W(110) (clean surface), surface W atom (bonded to 10 W, and to N of the adsorbate; 0.1 Å above the adsorbate-free surface's top heavy atom; one of 2 alike) beside intact adsorbed N2H4, areal coverage of 0.88 per square nanometer by PBEsol ΔSCF on r2SCAN+rVV10 geometries (remark: its lab check passed, but had no case like this) => W 4f7/2 BE (vs. E_F, one-point calibration to experiment) 31.27 eV, tungsten 4f7/2 core-electron binding energy shift (ΔCEBE) from the same level in the substrate -0.12 eV
orthorhombic Hf0.5Zr0.5O2 capacitor with W(001) electrodes, W atom (bonded to 14 W at 2.70 to 3.25 Å; 3.1 Å into the electrode from the electrode's outer plane that the polarization points away from) in a stack by PBEsol ΔSCF on r2SCAN geometries (remark: atoms' shifts narrowly missed their lab check; one small model of the interface) => W 4f7/2 BE (vs. E_F, calibrated to one measured line) 31.05 eV, W 4f core-level shift (CLS) with respect to the mean line inside the electrode 0.01 eV, initial-state component of the tungsten 4f chemical shift from the mean peak position inside the electrode 0.01 eV, core-hole screening contribution to the W 4f binding energy shift from the average line position inside the electrode 0.00 eV